Computed values

WZ Al0.67Sc0.33N(0001) between Zr-terminated ZrB2(0001) plates with no voltage across them, 8 cation layers thick, ordered alloy with zigzag minority-cation chains, AlB2-type ZrB2 strained to match the film, abrupt interfaces, single domain / r²SCAN+rVV10 (remark: not checked against measurements; carriers spilled into the film in r2SCAN+rVV10, so barriers and fields reflect a pinned band edge, not the interface) / P⊥ (E = 0, mid-film structure, vs. layered hexagonal): 114.5 μC/cm² / electric displacement D at the film center: 118.9 μC/cm²
BaTiO3(001) thin-film capacitor (polar tetragonal P4mm phase) with TiC(001) electrodes at zero bias (short circuit), 17 cation planes thick, ending in BaO, rock-salt TiC strained to fit the film, abrupt single-domain model / r²SCAN+rVV10 (remark: not checked against measurements; the electrode is strained by up to 8.2%; carriers spilled into the film in r2SCAN+rVV10, so barriers and fields reflect a pinned band edge, not the interface) / zero-field polarization Pz of the local structure in the middle of the film: 36.0 μC/cm² / electric displacement D at the film center: 36.5 μC/cm²
a shorted capacitor of polar (Pca21) Hf0.5Zr0.5O2 (001) between Mo(110) electrodes, 8 cation planes thick, ordered alloy, bcc Mo strained to fit the film, abrupt single-domain model, polarization counted from cubic fluorite, with 1/6 O added for each outermost cation at its top interface, polarized away from the top interface / r²SCAN+rVV10 (remark: not checked against measurements) / out-of-plane zero-field polarization of the structure at the film center, relative to cubic fluorite: 56.1 μC/cm² / electric displacement D at the film center: 56.3 μC/cm² / mid-film strain along the film normal, referenced to bulk with identical in-plane lattice constants: -0.1 % / average out-of-plane polar cation–anion displacement in the bulk: 0.29 Å
Mo(110)/wz-Al0.67Sc0.33N(0001)/Mo(110) heterostructure under short-circuit conditions, 8 cation planes thick, ordered alloy with zigzag chains of the rarer cation, bcc Mo strained to fit the film, abrupt single-domain model, with 2/3 N added for each outermost cation at its top interface, polarized toward the top interface / r²SCAN+rVV10 (remark: not checked against measurements) / P⊥ (E = 0, mid-film structure, vs. layered hexagonal): 109.5 μC/cm² / electric displacement D at the film center: 111.2 μC/cm² / mid-film strain along the film normal, referenced to bulk with identical in-plane lattice constants: 0.6 % / average out-of-plane polar cation–anion displacement in the bulk: 0.50 Å
SrRuO3/t-PbZr0.5Ti0.5O3 (P4mm)/SrRuO3 (001) junction with RuO2-terminated electrodes at zero bias (short circuit), 17 cation planes thick, ending in PbO, ordered alloy, cubic perovskite SrRuO3 strained to fit the film, abrupt single-domain model / r²SCAN+rVV10 (remark: not checked against measurements) / zero-field polarization Pz of the local structure in the middle of the film: 76.4 μC/cm² / mid-film strain along the film normal, referenced to bulk with identical in-plane lattice constants: -0.7 % / average out-of-plane polar cation–anion displacement in the bulk: 0.42 Å
short-circuited W(110)/Pca2_1-HfO2(001)/W(110) heterostructure, film thickness 6 cation planes, BCC W electrodes strained to the film, sharp interfaces, single domain, cubic fluorite reference for P / r²SCAN+rVV10 (remark: not checked against measurements; the film is so thin that its interfaces distort its middle) / out-of-plane zero-field polarization of the structure at the film center, relative to cubic fluorite: 58.8 μC/cm² / electric displacement D at the film center: 59.7 μC/cm² / mid-film strain along the film normal, referenced to bulk with identical in-plane lattice constants: -0.5 %